compound, case, theory, remark, "E_pot − E_pot(slab at rest, projectile at ∞) [eV]"
initially clean buckled-dimer Si(100)-p(2×2) with 10.2 Cl atoms added per nm², "one impact of a neutral 50 eV Ar atom, incidence 0° from the normal, target 0.1 Å from the outermost atom, Cl, straight path 0.10 Å from Cl elevated 1.0 Å above the top and 1.68 Å from Si at the top, T_slab = 0 K, at the projectile's maximum-force instant", RPBE on r2SCAN geometries, "not checked against measurements; one trajectory, not a mean", 24.71